When a surface Ga atom (bonded to 5 O; 1.7 Å below the adsorbate-free surface's top heavy atom) beside reacted GaMe3 (split into C2H6Ga (on O) and CH3 (on Ga)) on bare β-Ga2O3 (010) surface (θ = 0.73 nm⁻²) is calculated with PBEsol ΔSCF on r2SCAN+rVV10 geometries (remark: its lab check passed, but had no case like this; the surface is metastable, as it has a lower form; its calibration, in a metal, may not carry over; other products may be lower), the EB(Ga 2p3/2) (adsorbate-free surface E_vac = 0, calibrated to one experimental line) is 1123.21 eV.
We ran r2SCAN ΔSCF on r2SCAN+rVV10 geometries on a surface Ga atom (bonded to 3 N, and to O of the adsorbate; level with the adsorbate-free surface's top heavy atom) beside intact adsorbed O2 on bare GaN(10-10) (coverage 1.01 per nm²) (remark: its lab check passed, but had no case like this; its calibration, in a metal, may not carry over) and found that its EB(Ga 2p3/2) (adsorbate-free surface E_vac = 0, calibrated to one experimental line) is 1122.04 eV.
When a surface Ga atom (bonded to 3 As, and to Cl of the adsorbate; 0.6 Å below the adsorbate-free surface's top heavy atom) beside intact adsorbed HfCl4 on pristine In0.5Ga0.5As(110) (θ = 0.69 nm⁻²) is calculated with HSE06 ΔSCF on r2SCAN+rVV10 geometries (remark: its lab check passed, but had no case like this; the alloy is an ordered stand-in; its calibration, in a metal, may not carry over), the EB(Ga 2p3/2) (adsorbate-free surface E_vac = 0, calibrated to one experimental line) is 1121.88 eV.
When a Ga atom (bonded to 3 Cl, and to O of the surface) of intact adsorbed GaCl3 on (0001) face of low quartz (α-SiO2), terminated by geminal silanols at 9.7 per nm² (θ = 0.70 nm⁻²) is calculated with PBEsol ΔSCF on r2SCAN+rVV10 geometries (remark: its lab check passed, but had no case like this; its calibration, in a metal, may not carry over), the EB(Ga 2p3/2) (adsorbate-free surface E_vac = 0, calibrated to one experimental line) is 1124.15 eV.
When a surface Ga atom (bonded to 3 O, and to N of the adsorbate; 2.6 Å below the adsorbate-free surface's top heavy atom) beside the adsorbed product of the step Hf(NMe2)3* → Hf(NMe2)2* + NMe2* (earlier: Hf(NMe2)4 dissociates at its bond to NMe2) on bare non-crystalline InGaZnO4 (θ = 0.86 nm⁻²) is calculated with r2SCAN ΔSCF on r2SCAN+rVV10 geometries (remark: its lab check passed, but had no case like this; one small patch, and a learned potential made the glass; its calibration, in a metal, may not carry over; the product may have lower forms), the EB(Ga 2p3/2) (adsorbate-free surface E_vac = 0, calibrated to one experimental line) is 1123.25 eV.
We ran HSE06 ΔSCF on r2SCAN+rVV10 geometries on a Ga atom (bonded to 3 C, and to O of the surface) of intact adsorbed GaMe3 on clean monoclinic ZrO2(-111) surface (θ = 0.75 nm⁻²) (remark: its lab check passed, but had no case like this; its calibration, in a metal, may not carry over) and found that its EB(Ga 2p3/2) (adsorbate-free surface E_vac = 0, calibrated to one experimental line) is 1121.57 eV.
We ran r2SCAN ΔSCF on r2SCAN+rVV10 geometries on a Ga atom (in C2H6Ga; bonded to 2 C, and to Ge of the surface) of reacted GaMe3 (split into C2H6Ga (on Ge) and CH3 (on Si)) on clean Si0.5Ge0.5(100)-p(2×2) with buckled dimers (θ = 0.82 nm⁻²) (remark: its lab check passed, but had no case like this; one random arrangement of the alloy; its calibration, in a metal, may not carry over; other products may be lower) and found that its EB(Ga 2p3/2) (adsorbate-free surface E_vac = 0, calibrated to one experimental line) is 1122.05 eV.
We ran PBEsol ΔSCF on r2SCAN+rVV10 geometries on a Ga atom (in C2H6Ga; bonded to 2 C, and to Ge of the surface) of the adsorbed product of the step Ge-H* + GaMe3 → Ge-GaMe2* + CH4 on H–Ge(100)(2×1) with one Ge–H bond per dimer atom (θ = 0.78 nm⁻²) (remark: its lab check passed, but had no case like this; its calibration, in a metal, may not carry over; the product may have lower forms) and found that its EB(Ga 2p3/2) (adsorbate-free surface E_vac = 0, calibrated to one experimental line) is 1121.61 eV.